Q: What does r2SCAN+rVV10 give for AgTe5 [Cm]?
A: The reflectance (450 nm) is 55 %, the reflectance (550 nm) is 52 %, the reflectance (633 nm) is 50 % and the reflectance (650 nm) is 49 %.

Task: estimate the r²SCAN result for Pd3Zn2In2 [C2/m, #12].
Answer: reflectance (450 nm) 42 %, reflectance (550 nm) 53 %, reflectance (633 nm) 68 % and reflectance (650 nm) 71 %

Task: estimate the r²SCAN result for Ag6Al5 [Cm, #8].
Answer: reflectance (450 nm) 74 %, reflectance (550 nm) 77 %, reflectance (633 nm) 78 % and reflectance (650 nm) 78 %

Task: estimate the r²SCAN result for Ti2TaNb8 [C2/m, #12].
Answer: reflectance (450 nm) 52 %, reflectance (550 nm) 52 %, reflectance (633 nm) 58 % and reflectance (650 nm) 61 %

Task: estimate the r²SCAN result for Y3RhPt2AlSn2 [Amm2, #38].
Answer: reflectance (450 nm) 49 %, reflectance (550 nm) 49 %, reflectance (633 nm) 47 % and reflectance (650 nm) 46 %

Q: What does r²SCAN give for ScHfPd4Ga2 [P-6m2, #187]?
A: The reflectance (450 nm) is 47 %, the reflectance (550 nm) is 34 %, the reflectance (633 nm) is 40 % and the reflectance (650 nm) is 44 %.

Task: estimate the r2SCAN+rVV10 result for RbMo3Te3 [P63/m, #176].
Answer: reflectance (450 nm) 42 %, reflectance (550 nm) 40 %, reflectance (633 nm) 37 % and reflectance (650 nm) 37 %

Q: What does r²SCAN give for YCo3Zn2 [P6/mmm, #191]?
A: The reflectance (450 nm) is 52 %, the reflectance (550 nm) is 56 %, the reflectance (633 nm) is 57 % and the reflectance (650 nm) is 57 %.

Q: What does r²SCAN give for Ti5RhGa6 [Immm]?
A: The reflectance (450 nm) is 46 %, the reflectance (550 nm) is 51 %, the reflectance (633 nm) is 55 % and the reflectance (650 nm) is 55 %.

Task: estimate the r²SCAN result for La4AuGeO [Cmcm, #63].
Answer: reflectance (450 nm) 44 %, reflectance (550 nm) 44 %, reflectance (633 nm) 50 % and reflectance (650 nm) 52 %

Q: What does r²SCAN give for CuGePSe [R3m]?
A: The reflectance (450 nm) is 36 %, the reflectance (550 nm) is 34 %, the reflectance (633 nm) is 30 % and the reflectance (650 nm) is 29 %.

Q: What does r²SCAN give for Sr3Ca4Au4 [Immm, #71]?
A: The reflectance (450 nm) is 63 %, the reflectance (550 nm) is 70 %, the reflectance (633 nm) is 71 % and the reflectance (650 nm) is 71 %.